Simulation summary

Formula, Space group, Case, Method, Remark, Result
rutile SnO2, P42/mnm, "Ni on Sn's site, charge -1, spin 3/2, about D2h symmetry, nucleus: Sn with 6 O at 2.04 to 2.09 Å, 3.15 Å from the atom with the most spin, mean of 2 alike", r2SCAN on HSE06 geometries, the ground state is unsure; the isotropic part lacks core polarization, isotropic ¹¹⁹Sn hyperfine coupling a 65.9 MHz; axial ¹¹⁹Sn hyperfine coupling b (A∥ = a + 2b) -1.06 MHz
t-phase Hf₀.₅Zr₀.₅O₂ (P42/nmc) with 6.25% Mg (cation-site basis) and 3.12% compensating O vacancies (O-site basis), -, "epitaxial constraint: polar phase (111), biaxial strain 0%, orientation of lowest energy for this phase, 1 SQS, Hf₁₅Zr₁₅Mg₂O₆₂", r2SCAN, "the same calculation in r2SCAN+rVV10 missed its lab check; the tetragonal cell is distorted, and is tetragonal only on average", energy relative to the polar Pca21 film 8.4 meV per formula unit
"Si₀.₅Ge₀.₅(100)-p(2×2) (clean, asymmetric-dimer model)", -, "N atom (bonded to 2 C and Hf; one of 2 alike) of intact adsorbed HfCp(NMe2)3, coverage 0.82 × 10¹⁴ cm⁻²", r2SCAN+rVV10, "one random arrangement of the alloy; partly dissociated, with a bond stretched by over 18%; at best metastable, as a reacted form is lower", shortest bond length N-C 1.44 Å; longest bond length N-C 1.45 Å; bond length N-Hf 2.05 Å; height above the adsorbate-free surface's top heavy atom 2.3 Å
"BCl₃ on an initially clean, non-crystalline HfO₂ surface", -, "adsorbed as the whole molecule, 0.84 per square nanometre", r2SCAN+rVV10, "not checked against measurements; one small patch, and a learned potential made the glass; at best metastable, as a reacted form is lower in r2SCAN+rVV10", adsorption energy (negative if bound) -2.30 eV
reaction RuCl2(CO)3* → RuCl2(CO)2* + CO* on Ru/Si-terminated CsCl-type RuSi(110) precovered with 10.3 H per nm², -, simulation cell of 0.97 nm² in the surface plane, harmonic transition-state theory on r2SCAN+rVV10//rev-vdW-DF2, "the same calculation in rev-vdW-DF2 missed its lab check on clean surfaces' barriers; may be too fast, as any rise to the separated fragments isn't counted", "log10 of the forward rate constant in s⁻¹ (200 °C) 7.6; log10 of the forward rate constant in s⁻¹ (300 °C) 8.5; log10 of the forward rate constant in s⁻¹ (400 °C) 9.1; log10 of the reaction probability per collision from the gas (300 °C, if the layer doesn't block it) 0.0"
bare a-InGaZnO₄, -, "band of the antisymmetric C-H stretch of CH3 bonded to two Zn (the higher in wavenumber of 2 such; one mode per cell) at the reacting site after the step AlMe2* → AlMe* + Me* (earlier: AlMe3 monomer dissociates at its bond to Me), lateral cell size 1.2 nm²", r2SCAN+rVV10, "not checked against measurements; one small patch, and a learned potential made the glass; the product may have lower forms", "infrared intensity (per cell, field normal to the surface) 0.5 km/mol"
monoclinic ZrO₂, P2₁/c, "Ca(Zr)-Si(Zr) pair, charge state -1, total spin 1/2, approximate point group C1", DD-PBE0 on HSE06 geometries, this charge is never the stable one, net spin on all the Ca atoms 0.01 electrons; net spin on all the O atoms 1.02 electrons; net spin on all the Si atoms 0.00 electrons; net spin on all the Zr atoms -0.02 electrons
InN in the P63mc structure containing 4.5×10²⁰ germanium impurities per cubic centimeter on 1.39% of the indium lattice positions, -, "periodic dopants in the neutral charge state, lattice vectors of the r2SCAN-relaxed undoped host, spin-orbit effects omitted", r2SCAN, not checked against measurements, shift on doping of the lowest level into which the valence band edge splits -0.285 eV; spectral weight of the lowest level into which the valence band edge splits 8 %; shift on doping of the second-lowest level into which the valence band edge splits 0.000 eV; spectral weight of the second-lowest level into which the valence band edge splits 90 %
w-ZnO:Co with Co at 16.7% of cation sites, -, "zero stress, one Zn₄₀Co₈O₄₈ special quasirandom structure (SQS)", PBEsol, not checked against measurements, lattice constant a 3.223 Å; lattice constant c 5.211 Å
self-trapped holes (a peroxide at charge +2) in amorphous Ga-Zn oxide (Ga:Zn = 1:5), -, "within a few angstroms of a valence-band-edge oxygen atom, originally with one gallium neighbor at 1.89 Å and zinc neighbors at 2.02, 2.08 and 2.16 Å", DD-PBE0, "a learned potential made the glass; not checked against measurements, and a related check on crystals missed; a single hole may be bound too weakly; one site in one model; includes a lasting rearrangement of the glass; a lower form of another sort isn't counted", transition level below conduction band (+2/+1) 1.01 eV; transition level below conduction band (+1/0) 2.87 eV; transition level above valence band (+2/+1) 2.62 eV; transition level above valence band (+1/0) 0.76 eV
amorphous Ga-Zn oxide (Ga:Zn = 1:2), -, "Ga atom (with a share of the trapped electrons; neighbours O at 1.89, 1.93 and 1.96 Å; nearest metal Ga at 2.52 Å; 1.64 Å from the defect) at an O vacancy with one H 2.8 Å away (charge -1; as H on metal; the missing O was bonded to 3 Ga; the metals nearest to the vacant site are Ga at 1.5 Å, Ga at 1.6 Å, Ga at 2.5 Å, Zn at 3.3 Å and Zn at 3.7 Å)", r2SCAN ΔSCF, "not checked against measurements; a learned potential made the glass; metals trap two of the electrons, and in HSE06 such forms are almost never as stable as charge +1; without the cell's charged background, about 0.2 eV higher per unit of positive charge", core-level Ga 2p binding-energy shift (relative to its element's mean in the defect-free film) -0.15 eV
isolated slab with 6 metal-atom layers built from bulk ferroelectric Pca21 Hf₀.₅Zr₀.₅O₂ in the (001) orientation, -, "polar axis c, Hf and Zr in alternating planes, 1×2 cell, with 2 OH⁻ on the positive face and 2 H⁺ on the negative face, doped with 2 Lu for Hf and 1 O vacancy per 53 Å² cell, dopants in the middle layers", one-shot HSE06 on r2SCAN+rVV10 orbitals and geometries, not checked against measurements; includes a rearrangement of a face, solution energy (taking up bixbyite Lu2O3 and giving off monoclinic HfO2) -0.102 eV per Lu